First-principles data

[r2SCAN+rVV10] tetragonal (P42/nmc) HfO2 co-doped with 6.25 at.% Al and 3.12 at.% W (cation basis), relaxed lattice parameters and positions (zero stress), one Hf29Al2WO64 SQS, no configurational averaging (remark: the tetragonal cell is distorted, and is tetragonal only on average): ⟨Z*⟩ of Al = 3.22 e, ⟨Z*⟩ of Hf = 5.17 e, ⟨Z*⟩ of W = 6.57 e, ⟨Z*⟩ of O = -2.55 e
[r2SCAN+rVV10] monoclinic (P21/c) ZrO2 with Al on 12.5% of the cation sites and compensating vacancies on 3.12% of the O sites, with the dopants clustered on neighbouring sites, stress-free, Zr28Al4O62 cell: ⟨Z*⟩ of Al = 3.37 e, ⟨Z*⟩ of Zr = 5.17 e, ⟨Z*⟩ of O = -2.55 e
[r2SCAN+rVV10] cation-anion co-doped m-Hf0.5Zr0.5O2 (P21/c), Al on 6.25% of cation sites, Cl on 3.12% of anion sites, relaxed lattice parameters and positions (zero stress), one Hf15Zr15Al2O62Cl2 SQS, no configurational averaging: ⟨Z*⟩ of Al = 3.34 e, ⟨Z*⟩ of Hf = 5.14 e, ⟨Z*⟩ of Zr = 5.22 e, ⟨Z*⟩ of O = -2.58 e, ⟨Z*⟩ of Cl = -1.09 e
[r2SCAN+rVV10] HfO2:Al,Sc (P21/c monoclinic), Al on 3.12% and Sc on 3.12% of cation sites, compensating vacancies on 1.56% of O sites, relaxed lattice parameters and positions (zero stress), one Hf30AlScO63 SQS, no configurational averaging: ⟨Z*⟩ of Al = 3.31 e, ⟨Z*⟩ of Hf = 5.10 e, ⟨Z*⟩ of Sc = 3.92 e, ⟨Z*⟩ of O = -2.54 e